First-principles data

[one-shot HSE06 on r2SCAN+rVV10 orbitals and geometries] unsupported 5-cation-layer Hf0.5Zr0.5O2 (211) slab cleaved from the antipolar Pbca phase, indices based on a 10.0 × 5.2 × 5.1 Å unit cell, alternating Hf/Zr layers, 4 NH substituted for O per 90 Å² on each side (remark: not checked against measurements; sensitive to the arrangement of H): shift in bulk-based ionization potential from the bare-slab value (averaged over both surfaces) = -0.93 eV
[r2SCAN+rVV10] a free-standing (110) film of 6 cation layers cut from tetragonal (P42/nmc) ZrO2, indexed on a 3.6 × 3.6 × 5.2 Å cell, with 1 H2O taken up on each face per 26 Å² cell (remark: not checked against measurements; the bare film is only metastable; it may have no barrier to the lower form; sensitive to the arrangement of H; only metastable): shift in bulk-based ionization potential from the bare-slab value (averaged over both surfaces) = -0.94 eV
[one-shot HSE06 on r2SCAN+rVV10 orbitals and geometries] freestanding HfO2 membrane with (110) faces and 6 cation layers, derived from the tetragonal P42/nmc polymorph, Miller indices referred to a 3.6 × 3.6 × 5.2 Å cell, 2 NH3 adsorbed per 26 Å² surface cell on each side (remark: not checked against measurements; it may have no barrier to the lower form; the bare film was held to its symmetry; sensitive to the arrangement of H; only metastable): shift in bulk-based ionization potential from the bare-slab value (averaged over both surfaces) = -2.77 eV
[one-shot HSE06 on r2SCAN+rVV10 orbitals and geometries] freestanding (110)-oriented rutile GeO2 (P42/mnm) film 4 cation layers thick, (2×1) surface cell of 36 Å², 2 NH3 adsorbed per side (remark: not checked against measurements; sensitive to the arrangement of H): shift in bulk-based ionization potential from the bare-slab value (averaged over both surfaces) = -2.66 eV